DFT results

Q: What does TASK give for cobalt at the nickel position (site 2 of 3) in Ni<sub>6</sub>PtFe<sub>7</sub> (P4/mmm, No. 123) (16.7% Co)?
A: The N(E) within ~0.4 eV of E<sub>F</sub> is 0.674 states/eV per atom, the spin polarisation in the vicinity of the Fermi level is -59.33 %, the total magnetic moment per cell is 26.2 μ_B and the largest atomic spin magnetic moment is 3.122 μ_B.